Computed values

At the DFT (r2SCAN) level, SmBiO4 (space group P21/c) shows a G of 76 GPa and an elastic modulus (E) of 196 GPa. According to r²SCAN+U, Na3Li3Cu5F21 (space group P321) has a G of 31 GPa and an elastic modulus (E) of 79 GPa. At the DFT (r2SCAN) level, Sr2AlO3 (space group Immm) shows a G of 69 GPa and an elastic modulus (E) of 170 GPa. At the DFT (r2SCAN) level, Pd3S (space group Cmcm) shows a G of 42 GPa and an elastic modulus (E) of 114 GPa. According to DFT-PBEsol, ScTiCo2Be18Si4 (space group I4/mcm) has a G of 121 GPa and an elastic modulus (E) of 279 GPa. At the DFT (r2SCAN) level, La4GdO7 (space group Cm) shows a G of 35 GPa and an elastic modulus (E) of 95 GPa. According to DFT (r2SCAN), MnNiAl2 (space group P4/mmm) has a G of 77 GPa and an elastic modulus (E) of 188 GPa. At the DFT (r2SCAN) level, HfMoMn4Al2 (space group P4/mmm) shows a G of 63 GPa and an elastic modulus (E) of 156 GPa. According to DFT (r2SCAN), Fe3PdSb4 (space group P63/mmc) has a G of 44 GPa and an elastic modulus (E) of 110 GPa. At the r²SCAN+rVV10 level, Bi2As (space group C2/m) shows a G of 18 GPa and an elastic modulus (E) of 46 GPa. At the DFT (r2SCAN) level, Be3N2 (space group Cmc21) shows a G of 26 GPa and an elastic modulus (E) of 73 GPa. At the DFT (r2SCAN) level, NiCrVO5 (space group C2/c) shows a G of 71 GPa and an elastic modulus (E) of 184 GPa.